Calculated properties

DFT (r2SCAN) predicts that the sulfur–beryllium complex (S$_{N}$–Be$_{Ga}$) in gallium(III) nitride (charge 0, Cs symmetry, atom: the defect's Be, with 3 N and 1 S as neighbours) has a largest eigenvalue of the on-site force-constant matrix (all other atoms held fixed) of 11.8 eV/Å², a self-force constant along the middle principal axis with the rest of the lattice frozen of 11.2 eV/Å² and an on-site force constant along the softest direction (all other atoms fixed) of 10.9 eV/Å².